{"formula": "LaY5Sb6(10-1)", "sg": "No. 12", "case": "LaY5Sb6 termination above LaY5Sb6", "xc": "r2SCAN+rVV10", "surface energy γ [J/m²]": 0.7}
{"formula": "eta-Ta2N3(001)", "case": "Ta termination above N", "xc": "DFT-r2SCAN", "surface energy γ [J/m²]": 2.2}
{"formula": "SrMgAu2Ga2", "sg": "P-3m1", "case": "(10-10) surface, ending in half a plane of SrMg over AuGa", "xc": "DFT-r2SCAN", "surface energy γ [J/m²]": 1.1}
{"formula": "HoCuSi(0001)", "sg": "No. 194", "case": "a half layer of Ho termination above CuSi", "xc": "DFT-r2SCAN", "surface energy γ [J/m²]": 1.7}
{"formula": "famatinite Cu3SbS4", "sg": "I-42m", "case": "(001) surface, ending in half a plane of Cu over 2 S", "xc": "DFT-r2SCAN", "surface energy γ [J/m²]": 0.4}
{"formula": "2H-YCuO2(21-30)", "case": "CuO2 termination above 2 Y", "xc": "DFT-r2SCAN", "surface energy γ [J/m²]": 1.1}
{"formula": "PdHfF6(10-11)", "sg": "No. 148", "case": "a half layer of Pd termination above F", "xc": "DFT-r2SCAN", "surface energy γ [J/m²]": 0.5}
{"formula": "fluorite-type AuGa2(111)", "case": "Ga termination above Au", "xc": "DFT-r2SCAN", "surface energy γ [J/m²]": 0.8}
{"formula": "YbPdIn2", "sg": "Cmcm", "case": "(010) surface, ending in Yb over 2 In", "xc": "DFT-r2SCAN", "surface energy γ [J/m²]": 0.8}
{"formula": "olivine-type Mg2SiS4(100)", "sg": "No. 62", "case": "Mg termination above 2 S", "xc": "DFT-r2SCAN", "surface energy γ [J/m²]": 0.5}
{"formula": "Ba2TeF2(101)", "sg": "No. 139", "case": "Ba termination above F", "xc": "r2SCAN+rVV10", "surface energy γ [J/m²]": 0.7}
{"formula": "Zr5Al3C(10-10)", "sg": "No. 193", "case": "Al termination above Zr", "xc": "DFT-r2SCAN", "surface energy γ [J/m²]": 1.7}
{"formula": "Sr2In2O5(010)", "sg": "No. 12", "case": "Sr2In2O5 termination above Sr2In2O5", "xc": "DFT-r2SCAN", "surface energy γ [J/m²]": 1.0}
{"formula": "NaCdVO4(100)", "sg": "No. 63", "case": "O termination above NaCdVO2", "xc": "DFT-r2SCAN", "surface energy γ [J/m²]": 0.6}
{"formula": "LiPN2(101)", "sg": "No. 122", "case": "a half layer of N termination above Li", "xc": "DFT-r2SCAN", "surface energy γ [J/m²]": 2.3}
{"formula": "gallium dibromide(101)", "sg": "No. 52", "case": "Ga termination above Br", "xc": "r2SCAN+rVV10", "surface energy γ [J/m²]": 0.1}